{"compound": "post-reaction complex of the ligand exchange GaF3 + AlH3 → GaHF2 + AlH2F in the gas phase", "system": "S = 0", "method": "ωB97X-D3(BJ)", "Mayer bond index of the additional F–Al bond joining the two reactants": 0.70, "sum of Hirshfeld charges on the atoms of the first reactant [e]": -0.25}